Calculated properties

| crystal | symmetry | case | theory | remark | result |
|---|---|---|---|---|---|
| SbInO3 | Pnma, no. 62 | - | LDA | - | energy of formation -1.5 eV/atom |
| PbZn3TeSe2S | Pm, no. 6 | - | PBEsol | - | bulk modulus 45 GPa |
| perovskite Ti3AlC | - | +1.2% isotropic strain within the (001) plane | TPSS | - | volume 15 Å³/atom |
| B2AsN | P-4m2, no. 115 | +1.5% (001) biaxial strain, out-of-plane dimension fixed | HISS | - | computed band gap 1.3 eV |
| GaAl2As3 | P63mc, no. 186 | - | HSE06 | - | computed band gap 1.9 eV |
| CsRb2KS2 | P-4m2, no. 115 | uniaxial strain ∥ [100]: +3.6% | PBEsol | - | lowest optical phonon at the zone centre (negative if imaginary) 43.75 cm⁻¹; mean electronic relative permittivity 3.344; long-wavelength refractive index (mean over directions) 1.829 |
| Hf2ZrGa3Al6 | Fmmm, no. 69 | at 6 GPa | PBEsol | - | lowest optical phonon at the zone centre (negative if imaginary) 81.05 cm⁻¹ |
| CsBeBr3 | Cmc21, no. 36 | - | PBEsol+D3(BJ) | doubtful: it includes the strain energy of another functional's geometry | energy of formation -1.6 eV/atom |